DFT results

orthorhombic BeZn<sub>4</sub>Se<sub>3</sub>Te<sub>2</sub> (Imm2), (100) facet, 8.1 Å film by MS-PBEl -> calculated E<sub>g</sub> 1.98 eV